- GaB5N4Sb2 (Amm2): PBE+D3(BJ) enthalpy of formation 0.21 eV atom⁻¹
- KCaZrTaO6 (F-43m, #216): DFT-PBEsol enthalpy of formation -3.03 eV atom⁻¹
- LuNiCd3 (Pm-3m): DFT-PBE enthalpy of formation -0.16 eV atom⁻¹
- Li2HgSiTe4 (I-42m, #121): DFT-PBEsol enthalpy of formation -0.42 eV atom⁻¹
- In2SeS (P21/m, #11): PBE+D2 (remark: doubtful: it includes the strain energy of another functional's geometry) enthalpy of formation -0.37 eV atom⁻¹
- Sc2O3 (R3m, #160): DFT-PBE (remark: doubtful: it includes the strain energy of another functional's geometry) enthalpy of formation -3.52 eV atom⁻¹ [experiment: Sc2O3 (cubic, Ia-3): formation enthalpy -1908 kJ/mol (298 K)]
- Nb3Zn (Pmm2, #25): DFT-PBEsol enthalpy of formation 0.14 eV atom⁻¹
- Mg2ZrTiO6 (P4/mmm, #123): DFT-r2SCAN enthalpy of formation -2.71 eV atom⁻¹
- K2Ca2Cl5Br (Cmmm, #65): RPBE (remark: doubtful: it includes the strain energy of another functional's geometry) enthalpy of formation -2.13 eV atom⁻¹
- ScCdInC2 (P-4m2): DFT-PBEsol enthalpy of formation 0.84 eV atom⁻¹
- Zr2Pt2Te3Se5, sheet: PW91 enthalpy of formation -0.70 eV atom⁻¹
- LaPt2Si2 (I4/mmm, #139): DFT-PBE (remark: doubtful: it includes the strain energy of another functional's geometry) enthalpy of formation -0.99 eV atom⁻¹
- Ta2S5 (I4/mmm, #139): DFT-PBE enthalpy of formation -0.51 eV atom⁻¹
- Tb3NiSi2Ge (Pnma, #62): DFT-PBE enthalpy of formation -0.79 eV atom⁻¹
- MgMnSe2 (I41/amd): SevenNet-0 (machine-learned potential) enthalpy of formation -0.79 eV atom⁻¹
- ScTaO4 (Cmc21): DFT-r2SCAN enthalpy of formation -3.36 eV atom⁻¹